Computed values

compound & space group & theory & result \\
\hline
rhombohedral Sn$_2$Se$_3$ (tin sesquiselenide) & No. 167 & r²SCAN+rVV10 & per-atom electron population of the occupied Sn(5s) states 1.6; occupied Sn 5s band centre relative to E$_F$ -6.71 eV; per-atom electron population of the occupied Sn(5p) states 1.9; per-atom electron population of the occupied Se(4p) states 4.5; occupied Se 4p band centre relative to E$_F$ -2.91 eV \\
monoclinic Rb$_3$Tl$_2$NpSe$_6$ & No. 12 & r²SCAN+rVV10 & per-atom electron population of the occupied Np(5f) states 3.9; occupied Np 5f band centre relative to E$_F$ -1.28 eV; per-atom electron population of the occupied Se(4p) states 4.7; occupied Se 4p band centre relative to E$_F$ -2.12 eV \\
monoclinic K$_2$LiUSe$_4$ & No. 10 & r²SCAN+rVV10 & per-atom electron population of the occupied K(3p) states 6.0; centroid of the occupied K 3p PDOS (E$_{VBM}$ = 0) -13.24 eV; per-atom electron population of the occupied U(6d) states 2.6; per-atom electron population of the occupied U(5f) states 2.8; centroid of the occupied U 5f PDOS (E$_{VBM}$ = 0) -0.63 eV; per-atom electron population of the occupied Se(4p) states 4.7 \\
monoclinic Ba$_3$Pt$_3$Ga & No. 12 & r2SCAN & per-atom electron population of the occupied Ba(5p) states 6.0; occupied Ba 5p band centre relative to E$_F$ -13.84 eV; per-atom electron population of the occupied Pt(5d) states 9.3; occupied Pt 5d band centre relative to E$_F$ -2.79 eV; per-atom electron population of the occupied Ga(4s) states 1.5; occupied Ga 4s band centre relative to E$_F$ -6.46 eV \\
rhombohedral ZnTiSn(PO$_4$)$_3$ & No. 161 & r²SCAN+U & per-atom electron population of the occupied Zn(3d) states 10; centroid of the occupied Zn 3d PDOS (E$_{VBM}$ = 0) -7.26 eV; per-atom electron population of the occupied Ti(3d) states 2.1; centroid of the occupied Ti 3d PDOS (E$_{VBM}$ = 0) -3.50 eV; per-atom electron population of the occupied Sn(5s) states 0.6; centroid of the occupied Sn 5s PDOS (E$_{VBM}$ = 0) -11.16 eV \\
orthorhombic Cs$_2$RbMgF$_5$ & No. 71 & r2SCAN & per-atom electron population of the occupied Cs(5p) states 5.9; centroid of the occupied Cs 5p PDOS (E$_{VBM}$ = 0) -5.24 eV; per-atom electron population of the occupied Rb(4p) states 6.0; centroid of the occupied Rb 4p PDOS (E$_{VBM}$ = 0) -7.33 eV; per-atom electron population of the occupied F(2p) states 5.8; centroid of the occupied F 2p PDOS (E$_{VBM}$ = 0) -0.76 eV \\
tetragonal CuAu$_6$ & No. 123 & r2SCAN & per-atom electron population of the occupied Cu(3d) states 9.8; occupied Cu 3d band centre relative to E$_F$ -2.34 eV; per-atom electron population of the occupied Au(5d) states 9.8; occupied Au 5d band centre relative to E$_F$ -4.21 eV \\
hexagonal Y$_2$Pt$_3$Al & No. 194 & r2SCAN & per-atom electron population of the occupied Y(4d) states 2.1; occupied Y 4d band centre relative to E$_F$ -2.97 eV; per-atom electron population of the occupied Pt(5d) states 8.9; occupied Pt 5d band centre relative to E$_F$ -3.92 eV; per-atom electron population of the occupied Al(3p) states 2.4; occupied Al 3p band centre relative to E$_F$ -3.48 eV \\
rhombohedral LiSn$_3$Sb(PO$_4$)$_6$ & No. 146 & r2SCAN & per-atom electron population of the occupied Sb(5p) states 1.1; centroid of the occupied Sb 5p PDOS (E$_{VBM}$ = 0) -6.58 eV; per-atom electron population of the occupied P(3p) states 1.0; centroid of the occupied P 3p PDOS (E$_{VBM}$ = 0) -4.94 eV; per-atom electron population of the occupied O(2p) states 5.1; centroid of the occupied O 2p PDOS (E$_{VBM}$ = 0) -2.60 eV \\
monoclinic La$_3$Mg$_2$Ag$_4$ & No. 12 & r2SCAN & per-atom electron population of the occupied La(5d) states 2.5; occupied La 5d band centre relative to E$_F$ -1.64 eV; per-atom electron population of the occupied La(4f) states 0.1; occupied La 4f band centre relative to E$_F$ -1.42 eV; per-atom electron population of the occupied Ag(4d) states 9.8; occupied Ag 4d band centre relative to E$_F$ -5.13 eV \\
hexagonal YFe$_3$Co$_2$ & No. 191 & r2SCAN & per-atom electron population of the occupied Y(4d) states 2.3; occupied Y 4d band centre relative to E$_F$ -2.60 eV; per-atom electron population of the occupied Fe(3d) states 6.7; occupied Fe 3d band centre relative to E$_F$ -2.85 eV; per-atom electron population of the occupied Co(3d) states 7.8; occupied Co 3d band centre relative to E$_F$ -2.73 eV \\
monoclinic Tl$_5$SbSe$_6$ & No. 12 & r²SCAN+rVV10 & per-atom electron population of the occupied Se(4p) states 4.4; occupied Se 4p band centre relative to E$_F$ -2.68 eV \\
tetragonal RbFeIrAs$_2$ & No. 119 & r2SCAN & per-atom electron population of the occupied As(4s) states 1.7; occupied As 4s band centre relative to E$_F$ -11.57 eV; per-atom electron population of the occupied As(4p) states 3.8; occupied As 4p band centre relative to E$_F$ -3.79 eV \\
Ba2VO(PO4)2 & C2/c & r²SCAN+U & per-atom electron population of the occupied Ba(5p) states 5.9; centroid of the occupied Ba 5p PDOS (E$_{VBM}$ = 0) -11.41 eV; per-atom electron population of the occupied V(3d) states 3.0; centroid of the occupied V 3d PDOS (E$_{VBM}$ = 0) -3.40 eV; per-atom electron population of the occupied P(3p) states 1.0; centroid of the occupied P 3p PDOS (E$_{VBM}$ = 0) -5.98 eV \\
orthorhombic Y$_6$Ag$_2$In & No. 71 & r2SCAN & per-atom electron population of the occupied In(5p) states 2.7; occupied In 5p band centre relative to E$_F$ -1.77 eV \\
monoclinic CuBeGaSe$_3$ & No. 8 & r2SCAN & per-atom electron population of the occupied Cu(3d) states 9.8; centroid of the occupied Cu 3d PDOS (E$_{VBM}$ = 0) -1.92 eV; per-atom electron population of the occupied Ga(4s) states 1.1; centroid of the occupied Ga 4s PDOS (E$_{VBM}$ = 0) -8.07 eV; per-atom electron population of the occupied Ga(4p) states 1.7; per-atom electron population of the occupied Se(4p) states 4.5 \\
tetragonal Zn$_5$Ga$_2$ & No. 139 & r2SCAN & per-atom electron population of the occupied Zn(3d) states 10; occupied Zn 3d band centre relative to E$_F$ -7.96 eV; per-atom electron population of the occupied Ga(4s) states 1.3; occupied Ga 4s band centre relative to E$_F$ -5.73 eV; per-atom electron population of the occupied Ga(4p) states 2.2; occupied Ga 4p band centre relative to E$_F$ -4.53 eV \\
orthorhombic ordered V$_3$Ga$_{0.75}$Al$_{0.25}$ & No. 47 & r2SCAN & per-atom electron population of the occupied Al(3p) states 2.6; occupied Al 3p band centre relative to E$_F$ -2.72 eV \\
triclinic RbTlHg$_2$Cl$_8$ & No. 2 & r²SCAN+rVV10 & per-atom electron population of the occupied Rb(4p) states 6.0; centroid of the occupied Rb 4p PDOS (E$_{VBM}$ = 0) -8.57 eV; per-atom electron population of the occupied Tl(6s) states 1.1; centroid of the occupied Tl 6s PDOS (E$_{VBM}$ = 0) -5.82 eV; per-atom electron population of the occupied Tl(6p) states 1.3; per-atom electron population of the occupied Hg(5d) states 9.9 \\
NiPtTe3 & R-3m & r²SCAN+rVV10 & per-atom electron population of the occupied Ni(3d) states 8.9; occupied Ni 3d band centre relative to E$_F$ -1.98 eV; per-atom electron population of the occupied Pt(5d) states 8.7; occupied Pt 5d band centre relative to E$_F$ -4.46 eV; per-atom electron population of the occupied Te(5s) states 1.9; occupied Te 5s band centre relative to E$_F$ -12.03 eV \\
C6H12PN3 & R3m & r²SCAN+rVV10 & per-atom electron population of the occupied N(2p) states 3.4; centroid of the occupied N 2p PDOS (E$_{VBM}$ = 0) -4.32 eV \\
tetragonal La$_3$Mg$_2$In & No. 123 & r2SCAN & per-atom electron population of the occupied La(5d) states 2.5; occupied La 5d band centre relative to E$_F$ -1.20 eV; per-atom electron population of the occupied La(4f) states 0.1; occupied La 4f band centre relative to E$_F$ -0.70 eV; per-atom electron population of the occupied In(5s) states 1.2; occupied In 5s band centre relative to E$_F$ -5.36 eV \\
tetragonal CoNiPd$_2$ & No. 123 & r2SCAN & per-atom electron population of the occupied Co(3d) states 7.6; occupied Co 3d band centre relative to E$_F$ -2.68 eV; per-atom electron population of the occupied Ni(3d) states 8.8; occupied Ni 3d band centre relative to E$_F$ -1.89 eV; per-atom electron population of the occupied Pd(4d) states 9.3; occupied Pd 4d band centre relative to E$_F$ -3.39 eV \\
tetragonal Ca$_2$GaSn$_4$ & No. 139 & r2SCAN & per-atom electron population of the occupied Ga(4s) states 1.6; occupied Ga 4s band centre relative to E$_F$ -5.22 eV; per-atom electron population of the occupied Ga(4p) states 2.1; occupied Ga 4p band centre relative to E$_F$ -2.76 eV; per-atom electron population of the occupied Sn(5s) states 1.6; occupied Sn 5s band centre relative to E$_F$ -6.97 eV \\
monoclinic Bi$_4$InS$_7$ & No. 8 & r²SCAN+rVV10 & per-atom electron population of the occupied Bi(6s) states 2.0; occupied Bi 6s band centre relative to E$_F$ -11.64 eV; per-atom electron population of the occupied Bi(6p) states 2.2; per-atom electron population of the occupied In(5s) states 1.0; occupied In 5s band centre relative to E$_F$ -7.23 eV; per-atom electron population of the occupied In(5p) states 1.5 \\
monoclinic Ta$_2$NbSe$_2$S$_4$ & No. 8 & r²SCAN+rVV10 & per-atom electron population of the occupied Ta(5d) states 3.8; per-atom electron population of the occupied Nb(4d) states 4.0; per-atom electron population of the occupied Se(4p) states 4.3; occupied Se 4p band centre relative to E$_F$ -2.84 eV; per-atom electron population of the occupied S(3p) states 4.4; occupied S 3p band centre relative to E$_F$ -3.34 eV \\
tetragonal Ir$_4$PtIn$_5$ & No. 123 & r2SCAN & per-atom electron population of the occupied Pt(5d) states 9.1; occupied Pt 5d band centre relative to E$_F$ -3.60 eV; per-atom electron population of the occupied Ir(5d) states 8.2; occupied Ir 5d band centre relative to E$_F$ -2.58 eV; per-atom electron population of the occupied In(5s) states 0.9; occupied In 5s band centre relative to E$_F$ -7.24 eV \\
HfRhBa₂O₆ & Fm3̄m & r2SCAN & per-atom electron population of the occupied Ba(5p) states 5.9; occupied Ba 5p band centre relative to E$_F$ -11.26 eV; per-atom electron population of the occupied Rh(4d) states 7.0; occupied Rh 4d band centre relative to E$_F$ -3.36 eV; per-atom electron population of the occupied Hf(5d) states 1.9; occupied Hf 5d band centre relative to E$_F$ -3.96 eV \\
PdAuZn & I4mm & r2SCAN & per-atom electron population of the occupied Pd(4d) states 9.5; occupied Pd 4d band centre relative to E$_F$ -2.84 eV; per-atom electron population of the occupied Au(5d) states 9.8; occupied Au 5d band centre relative to E$_F$ -4.71 eV; per-atom electron population of the occupied Zn(3d) states 10; occupied Zn 3d band centre relative to E$_F$ -7.58 eV \\
orthorhombic YFeGa$_2$ & No. 65 & r2SCAN & per-atom electron population of the occupied Y(4d) states 2.0; occupied Y 4d band centre relative to E$_F$ -2.13 eV; per-atom electron population of the occupied Fe(3d) states 6.7; occupied Fe 3d band centre relative to E$_F$ -2.47 eV; per-atom electron population of the occupied Ga(4s) states 1.1; occupied Ga 4s band centre relative to E$_F$ -6.73 eV \\
tetragonal Ru$_3$Si & No. 123 & r2SCAN & per-atom electron population of the occupied Ru(4d) states 7.3; occupied Ru 4d band centre relative to E$_F$ -3.14 eV; per-atom electron population of the occupied Si(3p) states 2.6; occupied Si 3p band centre relative to E$_F$ -5.28 eV \\
Sr2Cu2ZnO2S2 & I4/mmm & r2SCAN & per-atom electron population of the occupied Cu(3d) states 9.8; centroid of the occupied Cu 3d PDOS (E$_{VBM}$ = 0) -2.24 eV; per-atom electron population of the occupied Zn(3d) states 9.9; centroid of the occupied Zn 3d PDOS (E$_{VBM}$ = 0) -6.37 eV; per-atom electron population of the occupied O(2p) states 5.4; centroid of the occupied O 2p PDOS (E$_{VBM}$ = 0) -3.35 eV \\